Computed values

TbCuB5O10 (Ibam, #72) was studied in r2SCAN meta-GGA, where its specific heat at constant volume at 298 K equals 0.551 J/g·K.
scandium oxide (R-3c, #167) was studied in r2SCAN meta-GGA, where its specific heat at constant volume at 298 K equals 0.689 J/g·K.